Computed values

Calculations on Zn substituting for Ag in Pt2AgB (space group P21/m) (1 in 8) with HSE06 yield a substitutional energy of -0.69 eV.
Calculations on Mo on the Si site in xifengite (Fe$_{5}$Si$_{3}$) (1 in 12) with MACE-MPA-0 (machine-learned potential) yield a substitutional energy of 2.62 eV.
Calculations on Br on the Te site in tetragonal CuCo$_{2}$Te$_{4}$ (space group I4$_{1}$/amd) (1 in 16) with r²SCAN yield a substitutional energy of -0.01 eV.
Calculations on Na on the Hf site (site 3 of 3) in trigonal Hf$_{5}$TaC$_{4}$N$_{2}$ (space group P$\bar{3}$m1) (1 in 15) with HSE06 yield a substitutional energy of 3.78 eV.
Calculations on Mn on the Ga site (site 1 of 2) in monoclinic Ga$_{2}$S$_{3}$ (space group Cc) (1 in 24) with HSE06 yield a substitutional energy of 0.61 eV.
Calculations on Fe substituting for Pt in CsHPtF6 (space group C2) (1 in 4) with r²SCAN+rVV10 yield a substitutional energy of -3.63 eV.
Calculations on Zn on the Au site in triclinic Pt$_{2}$Au$_{2}$Cu$_{3}$ (space group P$\bar{1}$) (1 in 8) with LDA (remark: doubtful: it includes the strain energy of another functional's geometry) yield a substitutional energy of -1.00 eV.
Calculations on S on the Se site (site 3 of 3) in trigonal NbMoSe$_{3}$Te (space group P$\bar{3}$m1) (1 in 18) with optB88-vdW (remark: doubtful: it includes the strain energy of another functional's geometry) yield a substitutional energy of -0.52 eV.
Calculations on S on the O site (6-fold site) in orthorhombic CsNaTiO$_{3}$ (space group Cmcm) (1 in 18) with LDA (remark: doubtful: it includes the strain energy of another functional's geometry) yield a substitutional energy of 3.84 eV.
With SevenNet-0+D3(BJ) (machine-learned potential), we obtain for Ge substituting for P (site 3 of 3) in In5GaP3As3 (space group Pmm2) (1 in 6) a substitutional energy of 0.72 eV.
Calculations on Re substituting for Ge (site 1 of 3) in CaGe2O5 (space group P-1) (1 in 8) with r²SCAN yield a substitutional energy of 1.30 eV.
With r²SCAN, we obtain for Pt on the Ir site in tetragonal CaZrIr$_{4}$Si$_{4}$ (space group P4/mmm) (1 in 12) a substitutional energy of 0.19 eV.